rhombohedral SbAlO3 (space group R3m, no. 160) by SevenNet-l3i5+D3(BJ) (machine-learned potential) → bulk modulus B 101 GPa
TiNb3C2P2 (space group P3m1) by PBEsol → bulk modulus B 232 GPa
Pd8Si2S (space group C2/m) by PBEsol → bulk modulus B 179 GPa
tetragonal ordered Mg0.5Zn0.5SiP2 (space group I-4, no. 82) by PET-OMat-S (machine-learned potential) → bulk modulus B 77 GPa
tetragonal Al2GeTe (space group I-42d, no. 122) by BEEF-vdW → bulk modulus B 48 GPa
monoclinic ordered Zn0.4Cd0.2Hg0.4Se0.4Te0.6 (space group Cm, no. 8) by PET-OMAD-S (machine-learned potential) → bulk modulus B 47 GPa
monoclinic ordered Mg0.25Zn0.5Hg0.25Se0.25Te0.75 (space group Pm, no. 6) by r²SCAN → bulk modulus B 46 GPa
Ti2CoNiGe2 (space group Pmc21) by PET-OMat-S (machine-learned potential) → bulk modulus B 155 GPa
cubic Mn3V3Si2 (space group Pn-3m, no. 224) by MACE-MPA-0 (machine-learned potential) → bulk modulus B 175 GPa
Bi2Sb2S3Te3 (space group Pm) by PET-OMat-S+D3(BJ) (machine-learned potential) → bulk modulus B 31 GPa
monoclinic LuSc3HfN4 (space group Cm, no. 8) by PET-OMat-S (machine-learned potential) → bulk modulus B 152 GPa
monoclinic CoRuNi4Cu6 (space group Cm, no. 8) by PET-OMat-S (machine-learned potential) → bulk modulus B 167 GPa
orthorhombic ordered YGa2Sc0.5Al0.5N4 (space group Amm2, no. 38) by PET-OMAD-S (machine-learned potential) → bulk modulus B 148 GPa
monoclinic ordered In0.5Al0.5P0.5Sb0.5 (space group P21/m, no. 11) by PBEsol → bulk modulus B 46 GPa
Cs2MgMnF6 (space group P4/mmm) by PBEsol → bulk modulus B 71 GPa
tetragonal NaAgGa2Te4 (space group I-42m, no. 121) by PBEsol → bulk modulus B 37 GPa
AgCu2Zn3 (space group P4/mmm) by SevenNet-l3i5 (machine-learned potential) (remark: doubtful: it relaxed to a cell whose proportions differ from the given one's by over 8%) → bulk modulus B 110 GPa
trigonal Ca2MgS3 (space group P-3m1, no. 164) by PBEsol → bulk modulus B 66 GPa
orthorhombic Sc2ZrNiCu2Al3 (space group Amm2, no. 38) by PBEsol → bulk modulus B 119 GPa
Ag2In4AsPTe4 (space group C222) by PBEsol (remark: doubtful: it relaxed to a cell whose proportions differ from the given one's by over 8%) → bulk modulus B 49 GPa
tetragonal ordered Mg0.5Zn0.5Se (space group I-42d, no. 122) by PET-OMat-S (machine-learned potential) → bulk modulus B 50 GPa
monoclinic PtCuAl4 (space group C2/m, no. 12) by PET-OMAD-S (machine-learned potential) → bulk modulus B 107 GPa
TiNi12Sb3 (space group P4/mmm) by PBEsol → bulk modulus B 198 GPa
rhombohedral Zr3TeSe2 (space group R32, no. 155) by PET-OMAD-S (machine-learned potential) → bulk modulus B 113 GPa